DFT results

1. tetragonal ordered Ge₀.₂Si₀.₈C (I-4): r2SCAN (remark: without LO-TO splitting) highest zone-center phonon frequency 859 cm⁻¹